We ran DFT-r2SCAN on an O atom (of a hydroxyl; neighbours Zn at 1.93 Å (which has 4 O), Ga at 1.96 Å (5 O); H at 0.981 Å; 0.98 Å from the defect) at interstitial H (charge -1; as a hydroxyl; nearest metals Ga at 2.4 Å, Zn at 2.5 Å, Zn at 2.5 Å, Zn at 2.9 Å and Ga at 3.1 Å) in InGaZnO4 (amorphous, low density, 5.53 g/cm³) (remark: such values missed their lab check; a learned potential made the glass; it may ionize in a larger cell; metals trap two of the electrons, and in HSE06 such forms are almost never as stable as charge +1; includes a lasting rearrangement of the glass; the sign means little, as η is near 1) and found that its ¹⁷O quadrupole coupling C_Q (eQV_zz/h) is 6.21 MHz and its quadrupolar asymmetry parameter ηQ is 0.83. When an ordered monolayer of the alcohol C8H18O (R-OH → RO* + H*, R = octyl, H* on a surface anion) on bare m-HfO2(-111) surface (2.29 molecules per nm², 1 per cell) is calculated with r2SCAN+rVV10 on rev-vdW-DF2 geometries (remark: this kind of calculation missed its lab check; such changes were mostly too negative), the work function shift ΔΦ on coating (vacuum-level step, excluding band bending) is -0.80 eV. When an O atom (bonded to 3 In and 1 Ga; 3.95 Å from the defect) at an O vacancy holding one H (charge -1; as H on metal; the missing O was bonded to 2 In and 2 Zn; nearest metals In at 1.3 Å, In at 1.7 Å, In at 2.8 Å, Zn at 3.8 Å and Ga at 3.8 Å) in amorphous 3:1:2 indium-gallium-zinc oxide is calculated with LAK on r2SCAN geometries (remark: such values missed their lab check; a learned potential made the glass; metals trap two of the electrons, and in HSE06 such forms are almost never as stable as charge +1), the ¹⁷O quadrupole coupling C_Q (eQV_zz/h) is -2.01 MHz. We ran harmonic transition-state theory on r2SCAN+rVV10//rev-vdW-DF2 on the reaction CH3CC* → CH2CC* + H* on Co(0001) (remark: the same calculation in rev-vdW-DF2 missed its lab check on barriers) and found that its log10 kf(200 °C) in s⁻¹ is 6.1, its log10 kf(300 °C) in s⁻¹ is 7.2, its log10 kf(400 °C) in s⁻¹ is 8.1 and its log10 of the reverse rate constant in s⁻¹ at 300 °C, per site at unit coverages is 8.7. When the decomposition of surface-bound CH3C(CH)CH3 to surface-bound CH3C(C)CH3 and hydrogen adatom on Ru(0001) is calculated with RPBE//rev-vdW-DF2 (remark: not checked against measurements), the reaction energy with each species adsorbed separately is -0.53 eV. When the reaction RuO4 → RuO4* (in which the surface's Si-N bond parts) at a full inhibitor layer of methanesulfonic acid (bound by MeSO3H + NH2* → CH3SO3* + NH3; 3.4 per nm²) on amorphous Si3N4, surface groups: 4.3 NH2/nm² + 4.3 NH/nm² (1.16 nm² cell) is calculated with r2SCAN+rVV10 (remark: not checked against measurements; a structure isn't fully relaxed; from a constrained structure, not a true saddle; its edge-sharing tetrahedra may be unusually reactive; its electronic state is in doubt; one patch of a glass that a learned potential made; other bonds change too; the slab has a lower form), the saddle-point energy relative to the isolated reactants is 4.90 eV, the barrier height measured from the adsorbed state is 5.53 eV and the transition-state energy difference between the inhibited and uninhibited surfaces (inhibited − uninhibited, each at its best site) is 4.49 eV. When gaseous Mo2(iPr-amd)2(OAc)2 (from the crystal with space group P-1, 1 formula unit per primitive cell) is calculated with rev-vdW-DF2, the dipole moment is 0.00 D, the d_avg(Mo–O) is 2.113 Å, the d_avg(Mo–N) is 2.134 Å and the mean bridged Mo-Mo distance is 2.091 Å. When the aqueous etch step in which H2O, aided by ethylenediamine (en), breaks the Si-O bond of the SiO2 model cluster SiF3-OSi(OH)3 (3 further explicit waters, etchant at 1 mol/L, associative path) is calculated with ωB97M-V/SMD//B3LYP-D4 (remark: this method missed its lab check), the ΔG(separated reactants → reactant complex) at 25 °C is -7.2 kJ mol⁻¹, the ΔG of TS1 for Si-O bond formation at 25 °C with respect to the separate reactants is 4.2 kJ mol⁻¹, the ΔG of the first intermediate (adduct) vs. separated reactants at 25 °C is -10.1 kJ mol⁻¹, the free energy of the second transition state (2 hydrogen transfers) with respect to the isolated reactants at 25 °C is -1.0 kJ mol⁻¹, the relative Gibbs energy of the adduct INT2 (25 °C, separated reactants as zero) is -65.6 kJ mol⁻¹ and the ΔG(TS3) vs. separated reactants (Si–O formation, H transfer, 25 °C) is -29.4 kJ mol⁻¹. We ran DFT-r2SCAN on a C-on-O substitution next to a Ge-on-Ga substitution in monoclinic Ga2O3 (charge -1, on the O site with 4 Ga at 1.87 to 2.07 Å and the Ga site with 4 O at 1.84 to 1.87 Å) (remark: such values missed their lab check, which had only other elements) and found that its initial-state Ga 2p core-level binding energy shift relative to the pristine crystal for an atom 2.5 Å from the defect center is -0.83 eV, its initial-state EB(defective) − EB(pristine) for Ga 2p, averaged over 2 atoms 2.6 Å from the defect center is -0.91 eV and its initial-state Ga 2p core-level binding energy shift relative to the pristine crystal for an atom 3.2 Å from the defect center is -0.15 eV. When an ordered monolayer of the phosphonic acid C12H11O3P (R-PO(OH)2 → RPO3H* + ½ H2, R = biphenyl-4-yl) on bare Cu(100) (5.26 molecules per nm², 2 per cell) is calculated with optB88-vdW on rev-vdW-DF2 geometries (remark: not checked against measurements; noisy by about 0.05 eV), the substrate work function before coating is 4.84 eV. When the reaction O-H* + TiCl4 → O-TiCl3* + HCl on a-TiO2 with a surface OH coverage of 4.1 per nm² (1.46 nm² cell, gas at 10 Pa) is calculated with transition-state theory on HSE06-D3(BJ)//r2SCAN+rVV10 (remark: r2SCAN+rVV10 missed its lab check on sticking probabilities; a higher saddle may lie on the way; one patch of a glass that a learned potential made), the log10(k_rev/s⁻¹) at 250 °C is 10.7 and the log10 of the fraction of impinging molecules that react at 250 °C is 0.0. When the band of the Si-H stretch of SiH bonded to three Si (2 modes per cell) at the reacting site before the step Si2H5* → SiH* + SiH4(g) (at two bonded surface atoms (Si-Si2H5 and Si-H)) on otherwise H-covered Si(110) (1.3 nm² cell) is calculated with r2SCAN+rVV10, the minimum harmonic wavenumber among the band's modes is 2152 1/cm and the highest harmonic frequency in the band is 2170 1/cm. We ran rev-vdW-DF2 on r2SCAN+rVV10 geometries on one Kr atom in amorphous SiO2 structure of typical density obtained via bond-switching moves (at one cell's lowest site, centred 3.6 Å from the nearest atom of the undisturbed glass, closest contact Kr to O 3.61 Å) (remark: not checked against measurements; the glass is a bond-switching model) and found that its E(host + dissolved gas) − E(host) − E(free gas) is -0.30 eV. We ran rev-vdW-DF2 on the reaction NiCp2* → Ni(cyclo[CCHCHCHCH])(Cp)* + H* on Ni/Si-terminated NiSi(111) (remark: this method puts whole depositions too far uphill) and found that its reaction energy with each species adsorbed separately is -1.80 eV. We ran r2SCAN + Landauer transport on Mn_Al substitution at the Σ3 (111)[1-10] STGB in CsCl-type RuAl (6.49 solute atoms per nm²) (remark: this method missed its lab check on pure metals' clean boundaries; the solute hardly binds there; the solute's site lies off the boundary plane; what a magnetic solute adds depends strongly on the functional; may not be converged) and found that its solute contribution to the specific grain boundary resistance is 0.36 fΩ m², its RA is 1.86 fΩ m², its average electron reflection coefficient is 72.1 % and its Landauer conductance per unit cross-sectional area is 0.3871 ×10¹⁵ S/m². When TaBr5_ads → TaBr4_ads + Br_ads on aluminum-terminated Al3Ta(110) is calculated with RPBE//rev-vdW-DF2 (remark: the program warned about an electronic state), the Ea from the adsorbed reactant is 0.19 eV and the transition-state energy referenced to the vapor-phase reactant is -0.73 eV. When fcc Rh symmetric tilt Σ5 (310)/[001] GB with O solute (most stable site, one solute atom per 0.91 nm²) is calculated with DFT-r2SCAN, the shortest O-Rh distance from the solute is 1.96 Å, the Bader partial charge of the O impurity atom is -0.88 e and the O solute Voronoi volume is 10.6 Å3. When the Zn interstitial in cubic In2O3 (charge +2, no free-carrier scattering) is calculated with r2SCAN + T-matrix and Boltzmann transport (remark: this method missed its lab check on dopants that give free carriers; the defect's scattering is probably a little low; rough, as it's largely extrapolated to long waves), the phonon thermal conductivity at room temperature and a defect density of 1 × 10²¹ cm⁻³ is 4.38 W/m-K. When Nb single atom + 2 V_Se2 (adjacent columns) in free-standing 1H-MoSe2 monolayer is calculated with HSE06+rVV10 on r2SCAN+rVV10 geometries (remark: not checked against measurements; a trap on the path costs more to leave; leaving the opening costs more), the penetration barrier through the sheet from the landing site is 0.52 eV. When polar orthorhombic (Pca21) ZrO2 with Ba on 3.12% of the cation sites and compensating vacancies on 1.56% of the O sites ((111) film at -3% biaxial strain, one quasi-random Zr31BaO63 cell, single domain, axis 1 the long one and 3 along the polarization as counted from fluorite) is calculated with r2SCAN+rVV10 (remark: not checked against measurements), the elastic stiffness constant C11 is 415 GPa, the elastic stiffness constant C22 is 359 GPa, the elastic stiffness constant C33 is 329 GPa, the elastic stiffness constant C23 is 115 GPa, the elastic stiffness constant C13 is 130 GPa and the elastic stiffness constant C12 is 174 GPa. We ran ωB97X-D3(BJ) on gaseous AlBr3(py) (name: tribromo(pyridine)aluminium) and found that its central atom–ligand distance d(Al–Br) is 2.270 Å, its Al–N distance is 1.981 Å, its min ∠Br-Al-Br is 114 degrees, its maximum bond angle θ(Br-Al-Br) is 115 degrees, its smallest bromine–aluminum–nitrogen angle is 102 degrees and its max. bond angle Br-Al-N is 105 degrees. When the reaction [C4H9O3P]H* + Ru(EtCp)(dmpd) → [C4H9O3P]Ru(EtCp)* + Hdmpd (Ru(EtCp)(dmpd) = (2,4-dimethylpentadienyl)(ethylcyclopentadienyl)ruthenium) at a full inhibitor layer of butylphosphonic acid (bound by BuPO3H2 → PC4H10O3* + ½ H2; 5.6 per nm²), less one molecule per cell, on TiN(100) (clean surface) (1.78 nm² cell) is calculated with rev-vdW-DF2//r2SCAN+rVV10 (remark: not checked against measurements; from a constrained structure, not a true saddle), the saddle-point energy relative to the isolated reactants is 4.04 eV and the barrier height measured from the adsorbed state is 4.65 eV. We ran DFT-r2SCAN on an O vacancy holding one H (charge -1; with two electrons trapped on metals) in amorphous In-Ga-Zn oxide (In:Ga:Zn = 5:1:6) (remark: not checked against measurements; a learned potential made the glass; without the cell's charged background, about 0.2 eV higher per unit of positive charge; with the core hole its sign may differ; most sites may ionize in a larger cell; some sites aren't minima in HSE06; some sites include a lasting rearrangement of the glass; most sites are probably less stable than at charge +1) and found that its O 1s core-level shift ΔEB in the initial-state approximation, averaged over all O within 4 Å of the defect and referenced to those atoms without the defect (mean value for 12 sites) is -0.03 eV, its initial-state O 1s core-level shift (CLS) in binding energy, averaged over O within a 4 Å radius of the defect versus the same atoms in the pristine host, lowest among 12 defect sites is -0.14 eV and its initial-state O 1s core-level shift (CLS) in binding energy, averaged over O within a 4 Å radius of the defect versus the same atoms in the pristine host, highest among 12 defect sites is 0.06 eV. When the complexation equilibrium [Zn(H2O)6]²⁺ + HO2⁻ ⇌ [Zn(HO2)(H2O)5]⁺ + H2O in water (ligand, in any protonation state: peroxide) is calculated with LC-ωPBE-D3(BJ)/SMD//B3LYP-D4 with no outer waters (remark: the same calculation in ωB97M-V/SMD missed its lab check; the method's mean absolute error on like measurements is 8.8 log units), the common logarithm of the equilibrium binding constant at 25 °C is 9.4. When the appearance of H⁺ from gaseous CH2Cl under electron impact (co-products: CHCl + 2 e⁻) is calculated with PBE0-D3(BJ)//ωB97X-D3(BJ) (remark: not checked against measurements; a ground state's spin is unsure), the thermochemical threshold Eth(0 K) is 18.14 eV. When Ta(HI)N adsorbed on the N-terminated (10-11) surface of ε-TaN is calculated with RPBE//rev-vdW-DF2 (remark: the same calculation in rev-vdW-DF2 missed its lab check), the formation energy (reference phases: Ta(s), HI(g), NH3(g), H2(g)) is -0.30 eV. When an H on metal at an O vacancy holding one H (charge -1; with two electrons trapped on metals) in amorphous 10:1:1 indium-gallium-zinc oxide is calculated with LAK on r2SCAN geometries (remark: such values missed their lab check, which had only other elements; a learned potential made the glass; most sites may ionize in a larger cell; some sites include a lasting rearrangement of the glass; most sites are probably less stable than at charge +1), the ²H C_Q magnitude (mean of 9 sites) is 0.054 MHz, the lowest absolute value of C_Q(²H) across 9 sites is 0.038 MHz, the largest absolute ²H quadrupole coupling constant C_Q among 9 sites is 0.071 MHz and the 1σ spread in the magnitude of C_Q(²H) across 9 sites is 0.012 MHz. When NiCl2/Si2Cl6/H2 thermal ALD of NiSi2 (dosed in that order) on Si-terminated NiSi2(111) (doses: 10 Pa for 2 s then 100 Pa for 10 s then 100 Pa for 10 s, with 5 s purges) is calculated with a mean-field microkinetic model on rev-vdW-DF2 (worse than guessing on published processes) (remark: this model missed its lab check; growth from the precursor alone may be false; some by-products' volatility is assumed; saturation is unsure, as dense layers rebuild the surface; by-products leave only because the model's crowding weakens their binding; unlimited, CVD-like growth from an endless supply of gas, off the film's composition), the net growth per cycle (GPC) of Ni at 400 °C is 16 atoms/nm² and the net growth per cycle (GPC) of Si at 400 °C is 0.0092 atoms/nm². When bcc Mo Σ5 (310)[001] symmetrical tilt grain boundary with C impurity (most stable site, one solute atom per 0.78 nm²) is calculated with DFT-r2SCAN, the shortest C-Mo distance from the solute is 2.20 Å, the Bader partial charge of the C impurity atom is -1.51 e and the C solute Voronoi volume is 10.3 Å3. When a C atom (bonded to H and C; one of 2 alike) of gaseous acetylene (C2H2) (isolated molecule) is calculated with r2SCAN+rVV10, the C–H bond length is 1.06 Å and the internuclear distance of the carbon-carbon bond is 1.20 Å. When Al on Rh(111) in pseudomorphic registry is calculated with r2SCAN+rVV10 (remark: this method missed its lab check on wetting; the slab's magnetism may be an artefact), the incremental formation energy per atom of layer 1 vs. unstrained bulk metal (negative values indicate wetting) is -1.10 eV, the film growth energy per atom for monolayer 2, referenced to the relaxed bulk metal is -0.17 eV, the film growth energy per atom for monolayer 3, referenced to the relaxed bulk metal is 0.15 eV, the excess surface energy of the monolayer-covered substrate over the bare substrate, bulk-metal reference is -2.83 J/m^2, the energy released per atom on forming the first monolayer from free gas-phase atoms (positive if exothermic) is 4.83 eV and the energy per atom for the first ML to go subsurface, under the outermost substrate layer is -0.73 eV. We ran HSE06 on r2SCAN geometries on an O atom (bonded to 2 Ga and 1 Zn; 3.63 Å from the defect) at interstitial H (charge -1; as H on metal; nearest metals Zn at 1.7 Å, Ga at 1.7 Å, Zn at 2.3 Å, Zn at 2.7 Å and Ga at 3.1 Å) in amorphous 4:1:1 indium-gallium-zinc oxide (remark: such values missed their lab check; a learned potential made the glass; usually not the lowest form at this charge) and found that its ¹⁷O quadrupole coupling C_Q (eQV_zz/h) is 5.81 MHz.